Simulation summary

compound & space group & functional & result \\
\hline
Pt2RhTe6 & P-31m & r2SCAN+rVV10 & compression modulus 60 GPa \\
C$_{44}$H$_{22}$F$_4$N$_4$ & P-1 & r2SCAN+rVV10 shifted to the HSE06 gap & refractive index (589 nm, 31° from c) 0.01; RI at 589 nm (vibration direction 15° from a) 1.50; n (λ = 589 nm, E at 30° to b) 2.46 \\
RhTeCl & C2/m & r2SCAN+rVV10 & shear modulus G 19.1 GPa; modulus of elasticity in tension 48.5 GPa; Poisson's ratio 0.27; theoretical density 6.33 g/cm^3; bulk modulus B 26.7 GPa; universal anisotropy index (5G_V/G$_R$ + K$_V$/K$_R$ − 6) 3.1 \\
Gd3BiO4Cl4 & Amm2 & r2SCAN & electron effective mass along [100] 3.4 m_0; electron mass parallel to the b-axis 3.9 m_0 \\
Zr3TaNi2 & Fmm2 & r2SCAN & nearest-neighbour Ni–Ni distance 2.56 angstrom; Ta–Ni nearest-neighbor distance 2.69 angstrom; Zr–Ni nearest-neighbor distance 2.71 angstrom \\
Mg$_2$BaS$_3$ & Immm & r2SCAN & compression modulus 58 GPa \\
MgSrH$_4$ & Cmc2$_1$ & r2SCAN shifted to the HSE06 gap & real part of the refractive index for E ∥ a at 589 nm 1.96; refractive index n$_b$ at 589 nm 1.97; RI at 589 nm (along c) 1.94 \\
Zn$_2$Au$_3$Ca & Cmcm & r2SCAN & spectral reflectance R(λ) at 450 nm 63 %; spectral reflectance R(λ) at 550 nm 70 %; spectral reflectance R(λ) at 633 nm 71 %; spectral reflectance R(λ) at 650 nm 71 % \\
ScBa$_3$Te$_5$ & P6$_3$/mcm & r2SCAN+rVV10 & Ba 5p PDOS per atom integrated over occupied states 6.0; barium 5p band centre (filled states only, Fermi level at zero) -13.91 eV; Sc 3d PDOS per atom integrated over occupied states 1.6; Te 5s PDOS per atom integrated over occupied states 1.8; tellurium 5s band centre (filled states only, Fermi level at zero) -10.95 eV; Te 5p PDOS per atom integrated over occupied states 5.1 \\
C12H10I3N2Sb & P-1 & r2SCAN+rVV10 & computed min. direct gap (incl. SOC) 1.65 eV \\
PuLi$_2$Rb$_2$O$_4$ & C2/m & r2SCAN+U & Pu-projected spin moment magnitude from a calculation with spin-orbit coupling 3.39 μB \\
C$_8$H$_{20}$NiO$_4$P$_2$S$_4$ & P2$_1$/c & r2SCAN+rVV10 shifted to the HSE06 gap & n$_∞$ 1.71; high-frequency dielectric constant ε$_∞$ 2.92; n(589 nm) 1.74; long-wavelength refractive-index anisotropy 0.138; Δn at 589 nm 0.155; Abbe no. 36 \\
In$_2$ScK$_3$O$_6$ & C2/m & r2SCAN & CBM effective mass 0.39 m_0 \\
PuAgLiBr$_6$ & P-31c & r2SCAN+U & Br-site V$_{zz}$ 13.6 ×10²¹ V/m²; (V$_{xx}$ − V$_{yy}$)/V$_{zz}$ at the Br site 0.99; magnitude of the Br quadrupole coupling constant 102 MHz; highest nuclear quadrupole resonance frequency of bromine 58.4 MHz \\
CH$_2$O$_2$·HF & Pnma & r2SCAN+rVV10 & mean Bader basin volume V$_{Bader}$ of C 5.8 Å³; mean Bader basin volume V$_{Bader}$ of H 2.4 Å³; mean Bader basin volume V$_{Bader}$ of O 15.4 Å³; mean Bader basin volume V$_{Bader}$ of F 18.0 Å³ \\
Fe$_2$Rb$_3$S$_4$ & Pnma & r2SCAN+rVV10 shifted to the HSE06 gap & n$_∞$ 2.11; high-frequency dielectric constant ε$_∞$ 4.46; n(589 nm) 2.30; long-wavelength refractive-index anisotropy 0.315; Δn at 589 nm 0.515; direct absorption onset at α = 1 μm⁻¹ 2.50 eV \\
C$_9$H$_7$BrN$_2$O & P2$_1$/c & r2SCAN+rVV10 & computed minimum direct band gap 3.24 eV \\
ZnCuIr$_2$ & C2/m & r2SCAN & ρλ figure of merit along the worst transport axis 12.1 ×10⁻¹⁶ Ω m² \\
SnAgSc & P6$_3$mc & r2SCAN & elastic stiffness C11 154 GPa; elastic stiffness C12 81.6 GPa; elastic stiffness C13 45.5 GPa; elastic stiffness C33 119 GPa; elastic stiffness C44 46.6 GPa \\
PdCoTiZr & P4mm & r2SCAN & magnetization M 0.2 μB per atom \\
MgNiAl3 & Pnma & r2SCAN & E$_f$ -0.3 eV per atom \\
Pd$_2$ScSb & Pmmn & HSE06 & computed electronic band gap E$_g$ with SOC included 0.00 eV \\
Ni$_{20}$Zr$_3$B$_6$ & Fm-3m & r2SCAN & interband contribution to ε$_2$ at 0.5 eV 45; interband contribution to ε$_2$ at 0.75 eV 59; interband contribution to ε$_2$ at 1 eV 34; interband contribution to ε$_2$ at 1.25 eV 28; interband contribution to ε$_2$ at 1.5 eV 31; interband contribution to ε$_2$ at 2 eV 23 \\
Ag$_2$Sr$_8$Si & Cm & r2SCAN & E$_f$ -0.1 eV per atom \\
CdNiTh & Cmcm & r2SCAN & interband contribution to ε$_2$ at 3 eV 12; interband contribution to ε$_2$ at 5 eV 7.6 \\
Zn$_5$MgBa$_{12}$ & Immm & r2SCAN & Ba 5p PDOS per atom integrated over occupied states 6.0; barium 5p band centre (filled states only, Fermi level at zero) -14.52 eV; Zn 3d PDOS per atom integrated over occupied states 10; zinc 3d band centre (filled states only, Fermi level at zero) -7.24 eV \\
RbCmPo$_2$ & R-3m & r2SCAN+rVV10 & Rb 4p PDOS per atom integrated over occupied states 6.0; occupied Rb 4p band centre relative to the VBM -11.31 eV; Cm 6d electron count per atom (filled states) 1.8; occupied Cm 6d band center relative to the VBM -2.43 eV; Cm 5f electron count per atom (filled states) 7.1; occupied Cm 5f band center relative to the VBM -3.45 eV \\
EuNiAs2 & Cmcm & r2SCAN & ρλ figure of merit along the worst transport axis 76.1 ×10⁻¹⁶ Ω m² \\
ReK$_2$F$_6$ & P4$_2$/mnm & r2SCAN & n-type DOS effective mass 30 m_0; effective density of states for electrons at room temperature 4e+21 per cm³; E(next same-spin CB) − E(lowest CB) 0.00 eV; spin splitting between the conduction band edges 1.04 eV; valence-band density-of-states effective mass 17 m_0; effective DOS N$_v$ (T = 300 K) 1.8e+21 per cm³ \\
Ta$_3$Y$_7$O$_{18}$ & P-1 & r2SCAN & K/G 1.95; longitudinal speed of sound 6.53 km/s; shear sound velocity 3.60 km/s; Debye sound velocity v$_D$ 4.02 km/s; Debye temperature θ$_D$ 512 K; amorphous limit of the lattice thermal conductivity 1.4 W m⁻¹ K⁻¹ \\
GdPoCl & P4/nmm & r2SCAN+rVV10 & avg. Bader charge (Gd) 1.82 e; avg. Bader charge (Po) -1.03 e; avg. Bader charge (Cl) -0.79 e \\
NbMnCl$_6$ & C2/c & r2SCAN+U+rVV10 & magnetization M 0.5 μB per atom \\